First-principles data

compound  symmetry  case  theory  result
alpha-BiO4Ta  -  chromium substituting for tantalum  r2SCAN with HSE06 band edges  transition level above valence band (+1/0) 1.52 eV; transition level below conduction band (+1/0) 2.94 eV; transition level above valence band (0/-1) 1.90 eV; transition level below conduction band (0/-1) 2.56 eV; transition level above valence band (-1/-2) 2.17 eV; transition level below conduction band (-1/-2) 2.29 eV
Ir0.492Au0.508  Fm-3m  disordered solid solution  r2SCAN  mixing energy 355.0 meV/atom; interaction parameter 1.420 eV per shared site; density 20.41 g/cm³; volume above Vegard's law 0.0 %
C18H10CuN4O4(0 1 -2) surface  P-1  H (out of OH2) termination above H, C, OH (out of OH2) and NH  r2SCAN+rVV10  filled surface states above valence top 0.48 eV; tensile surface stress averaged over directions 0.0 N/m
Li2TaNbO6  R3  (11-20) surface, ending in O over O and O, from the bulk band edges  HSE06  electron affinity 4.04 eV
ferroelectric orthorhombic HfO2  -  defect pair of magnesium substituting for hafnium and zirconium substituting for hafnium  r2SCAN  binding energy (positive if they attract) (Mg_Hf(-2) + Zr_Hf(0) → Mg_Hf–Zr_Hf(-2)) 0.04 eV
Bi3Sr5  P63/mcm  neutral bismuth vacancy, Bi-rich limit  r2SCAN+rVV10  defect formation energy 3.62 eV
Mn3NNi antiperovskite(1 1 1) surface  -  a half-occupied layer of N termination above Mn3Ni  r2SCAN  outer atoms move out from slab middle (N) -0.12 Å
Sc2O3  Ia-3  In migration by the interstitial mechanism, bixbyite, charge +1  r2SCAN  migration barrier (in all three dimensions) 1.45 eV
CdMgP4Si2  I-4  silicon-on-magnesium antisite, growth conditions most conducive to defect formation  r2SCAN with HSE06 band edges  formation energy with Fermi level in mid gap 1.02 eV
InO  I4/mmm  (101) surface, ending in O over In, from the bulk band edges  HSE06  electron affinity 3.88 eV
In2Se3  Cc  arsenic substituting for selenium, Wyckoff position 4a (0.18, 0.08, 0.39)  r2SCAN+rVV10 with HSE06 band edges  transition level above valence band (0/-1) 0.36 eV; transition level below conduction band (0/-1) 1.12 eV
Al2GaN3  Cm  carbon substituting for nitrogen, Wyckoff position 2a (0.85, 0, 0.82)  r2SCAN with HSE06 band edges  emission width at 300 K (electron capture at charge 0) 0.52 eV